Calculated properties

According to DFT (LDA), a slab cut parallel to the (10-10) plane of TiCrSb2 (thickness of about 14 Å, with substitution of the outermost Sb by P) has a density of states within about 0.2 eV of the Fermi level of 0.695 states/eV per atom, a spin polarisation near the Fermi level of 19.60 % and a largest spin moment on one atom of 2.512 μB.
At the DFT-PBE level, the (001) surface of CrSi (P213) (9.2 Å film) (remark: doubtful) shows a magnetic moment of 0.3 μB per atom.
According to DFT-PBEsol, the (11-20) surface of TaVC (P3m1) (4.5 Å film) has a density of states within about 0.2 eV of the Fermi level of 0.927 states/eV per atom.
According to WC, neutral Al on the As site (Al_As) (next to 5 Al and 1 Ga) in monoclinic GaAl3As4 (P2/m) (calculated in a cell of 32 atoms) has a density of states within about 0.4 eV of the Fermi level of 0.316 states/eV per atom.
According to DFT-PBEsol, tetragonal GaAlSb2 (P-4m2) has a volume of 29 Å³ per atom.
At the DFT-PBE level, a (110)-oriented B1 manganous oxide surface (t_film = 9.4 Å) (remark: not the ground state) shows a surface energy of 1.1 J/m².
According to DFT-r2SCAN, rhombohedral Hf2Ti3CN4 (R3m) has a lattice constant a of 3.109 Å and a lattice constant c of 37.72 Å.
According to PBE+D3(BJ), a sheet of Janus SnSSe (P3m1) (1 layer) has a cleavage energy of 0.3 J/m².
According to MS2, substitutional Sb on the Te site (Sb_Te) (next to 3 Mo) in hexagonal WMoTe4 (P-6m2) (site fraction 1/16) (remark: doubtful: it includes the strain energy of another functional's geometry) has a substitution energy of 1.2 eV.
According to LAK, orthorhombic VWN2 (Imm2) has a density of states within about 0.4 eV of the Fermi level of 0.476 states/eV per atom.
At the DFT-PBEsol level, a slab cut parallel to the (110) plane of GaAlN2 (approximately 8 Å thick, {100} in cubic notation, with boron replacing the outermost aluminum) shows a density of states within about 0.2 eV of the Fermi level of 0.106 states/eV per atom.
According to DFT-PBEsol, substitutional vanadium on the Zr site in tetragonal ZrNbCN (P4/mmm) (12.5% V substitution) has a density of states within about 0.4 eV of the Fermi level of 0.399 states/eV per atom.